Calculated properties

gas-phase dissociation MgMe2⁺ → MgMe + CH3⁺; ωB97M-V//ωB97X-D3(BJ) (remark: not checked against measurements); dissociation energy at 0 K: 4.20 eV
the gas-phase dissociation ZrCl4(AsH3)⁻ → ZrCl3(AsH3) + Cl⁻; ωB97M-V//ωB97X-D3(BJ) (remark: not checked against measurements); dissociation energy at 0 K: 2.75 eV
the gas-phase dissociation SnH2F2⁺ → SnH2F + F⁺; ωB97M-V//ωB97X-D3(BJ) (remark: not checked against measurements); dissociation energy at 0 K: 10.71 eV
gas-phase dissociation mmp⁻ → CH3OCH2C(O)CH3⁻ + CH3, parent molecule: 1-methoxy-2-methyl-2-propoxyl radical; ωB97M-V//ωB97X-D3(BJ) (remark: not checked against measurements); dissociation energy at 0 K: 2.84 eV